Formula  Symmetry  Case  Method  Remark  Result
Al adlayer on the Ni(111) surface  -  0.85 nm² of surface per periodic cell  rev-vdW-DF2  not checked against measurements  average formation energy per adsorbate with respect to solid Al, 1.2 adsorbates/nm² -0.64 eV; average formation energy per adsorbate with respect to solid Al, 9.4 adsorbates/nm² -0.91 eV; average formation energy per adsorbate with respect to solid Al, 11.8 adsorbates/nm² -0.86 eV; average formation energy per adsorbate with respect to solid Al, 14.2 adsorbates/nm² -0.82 eV; average formation energy per adsorbate with respect to solid Al, 15.3 adsorbates/nm² -0.77 eV; average formation energy per adsorbate with respect to solid Al, 18.9 adsorbates/nm² -0.41 eV
amorphous HfO2 with 6.7 OH per nm²  -  reaction C5HF6O2* + H* → Hhfac at a full inhibitor layer of hexafluoroacetylacetone (enol) (bound by Hhfac + OH* → C5HO2F6* + H2O; 2.5 per nm²), 1.19 nm² cell  transition-state theory on r2SCAN+rVV10  this method missed its lab check on layers' densities and losses; one patch of a glass that a learned potential made  Arrhenius parameter E_a for the forward rate constant at 250 °C 1.73 eV; log10 of the forward-reaction A-factor (in 1/s) at 250 °C 13.3; lg(k_forward/s⁻¹) at 250 °C -3.3; log10 of the reverse rate constant in s⁻¹ at 250 °C 12.8; −k_B d ln k_des/d(1/T) of the gaseous product at 250 °C 0.62 eV; log10 of the pre-exponential factor for product desorption in s⁻¹ at 250 °C 18.9
reaction (Cp)* → CHCHCHCHCH* on Si-terminated NbSi2(10-12)  -  -  RPBE//rev-vdW-DF2  not checked against measurements  energy change of the surface reaction, each species adsorbed on its own 0.07 eV
gaseous Ni(allyl)  -  name: (allyl)nickel  binary-encounter-Bethe (BEB) theory on Hartree-Fock orbitals with an ωB97M-V threshold  not checked against measurements; its ionization threshold is unsure; Hartree-Fock's electronic state may differ from DFT's  peak electron-impact TICS 10.3 Å²; electron energy E_max at peak ionization cross section 74 eV
gas-phase dissociation GaMe2(SiMe3)⁻ → GaMe2⁻ + SiMe3  -  -  ωB97M-V//ωB97X-D3(BJ)  not checked against measurements  E_diss at 0 K 2.16 eV
bixbyite In2O3  Ia-3  interstitial Ga, in the lowest form on its migration path  r2SCAN  a rival form or path lies close; not checked against measurements  minimum eigenvalue of the elastic dipole tensor P(q = +3), electron chemical potential at the VBM (positive for a defect that expands the host) 20.2 eV; intermediate principal value of the force dipole tensor (elastic dipole, positive for dilation of the crystal) in the +3 charge state, E_F at the valence band top 23.1 eV; elastic dipole tensor, max. principal value (q = +3, E_F at VBM, > 0 for expansion) 26.7 eV
perovskite-phase BaTiO₃ with 1 yttrium and 1 niobium co-substituted for titanium in every 8 formula units  -  energetically preferred among the configurations studied, no residual stress, space group No. 8 (Cm), a ≤ b ≤ c (pseudocubic), monodomain at 0 K with strain held fixed  LDA  the same calculation in r2SCAN+rVV10 missed its lab check; seems to include a switch that may be irreversible; the cell is polar, so this may be a frozen ferroelectric's response  large-signal permittivity along b over ±1 MV/cm 165; induced polarisation along the b axis at 1 MV/cm, in the stiffer sense 4.51 μC cm⁻²; charged energy density for a b-axis field of 1 MV/cm with the dielectrically stiffer polarity 2.07 J/cm³; field-induced polarization at 1 MV/cm along b in the softer sense 24.53 μC cm⁻²; charged energy density for a b-axis field of 1 MV/cm with the dielectrically softer polarity 6.06 J/cm³
aqueous Si-N bond scission in Si(NHSiH₃)₂(OH)-NHSiH₃ (a cluster representing silicon nitride) by HF in the presence of H₃O⁺  -  associative route in 1 M pre-associated etchant with 3 extra explicit solvent waters  ωB97M-V/SMD//B3LYP-D4  this method missed its lab check; ωB97M-V's Si-N barriers are far below those from measured etch rates  gas-phase ΔE_el part of the activation Gibbs energy at 25 °C -111.7 kJ/mol; contribution of implicit solvation to the free energy of activation at 25 °C 67.3 kJ/mol; ZPE contribution to ΔG‡ at 25 °C 14.8 kJ/mol; thermal enthalpy contribution to the Gibbs free energy of activation at 25 °C -0.6 kJ/mol; entropic barrier −TΔS‡ at 25 °C 58.5 kJ/mol